{"compound": "PtCo3Ga4", "space_group": "R3", "method": "SevenNet-l3i5 (machine-learned potential)", "remark": "without LO-TO splitting", "highest phonon wavenumber at q = 0 (without LO–TO splitting) [cm⁻¹]": 259}
{"compound": "RbAlSe2O8", "space_group": "P-3m1", "method": "PBEsol", "remark": "without LO-TO splitting", "highest phonon wavenumber at q = 0 (without LO–TO splitting) [cm⁻¹]": 999}
{"compound": "LiHg2AlSe4", "space_group": "I-4", "method": "HSE12+SOC", "remark": "without LO-TO splitting", "highest phonon wavenumber at q = 0 (without LO–TO splitting) [cm⁻¹]": 368}
{"compound": "C10F8", "space_group": "P21/c", "method": "rVV10", "remark": "without LO-TO splitting", "highest phonon wavenumber at q = 0 (without LO–TO splitting) [cm⁻¹]": 1627}
{"compound": "MgMn2PbO6", "space_group": "R3", "method": "MACE-MPA-0 (machine-learned potential)", "remark": "doubtful: this method may have relaxed the cell to another structure than the given one; without LO-TO splitting", "highest phonon wavenumber at q = 0 (without LO–TO splitting) [cm⁻¹]": 465}
{"compound": "Ga4SeTe5", "space_group": "Imm2", "method": "SevenNet-l3i5 (machine-learned potential)", "remark": "without LO-TO splitting", "highest phonon wavenumber at q = 0 (without LO–TO splitting) [cm⁻¹]": 129}
{"compound": "K2LaNb5O15", "space_group": "P4/mbm", "system": "(001) in-plane biaxial strain of -1.2%", "method": "PBEsol", "remark": "without LO-TO splitting", "highest phonon wavenumber at q = 0 (without LO–TO splitting) [cm⁻¹]": 933}
{"compound": "Sc3Ni2Ag", "space_group": "P4/mmm", "method": "PBEsol", "remark": "without LO-TO splitting", "highest phonon wavenumber at q = 0 (without LO–TO splitting) [cm⁻¹]": 263}
{"compound": "CoMnS3", "space_group": "P21/m", "method": "PET-OMat-S (machine-learned potential)", "remark": "without LO-TO splitting", "highest phonon wavenumber at q = 0 (without LO–TO splitting) [cm⁻¹]": 366}
{"compound": "MgMnZn2N", "space_group": "P4/mmm", "method": "MACE-MPA-0 (machine-learned potential)", "remark": "not the ground state; without LO-TO splitting", "highest phonon wavenumber at q = 0 (without LO–TO splitting) [cm⁻¹]": 451}
{"compound": "La3Cu4Si4", "space_group": "I-43m", "method": "SevenNet-l3i5 (machine-learned potential)", "remark": "without LO-TO splitting", "highest phonon wavenumber at q = 0 (without LO–TO splitting) [cm⁻¹]": 350}
{"compound": "Y3Au4As4", "space_group": "Immm", "method": "PET-OMat-S (machine-learned potential)", "remark": "without LO-TO splitting", "highest phonon wavenumber at q = 0 (without LO–TO splitting) [cm⁻¹]": 195}
{"compound": "FeCo2Ni2", "space_group": "R3m", "method": "PBEsol", "remark": "without LO-TO splitting", "highest phonon wavenumber at q = 0 (without LO–TO splitting) [cm⁻¹]": 293}
{"compound": "TiMoNi2Al4", "space_group": "Pmm2", "method": "PET-OMat-S (machine-learned potential)", "remark": "without LO-TO splitting", "highest phonon wavenumber at q = 0 (without LO–TO splitting) [cm⁻¹]": 383}
{"compound": "Pb4CdSe2Te3", "space_group": "R3m", "method": "PET-OMat-S (machine-learned potential)", "remark": "without LO-TO splitting", "highest phonon wavenumber at q = 0 (without LO–TO splitting) [cm⁻¹]": 147}
{"compound": "MgMnCoPt", "space_group": "F-43m", "method": "PBEsol", "remark": "without LO-TO splitting", "highest phonon wavenumber at q = 0 (without LO–TO splitting) [cm⁻¹]": 339}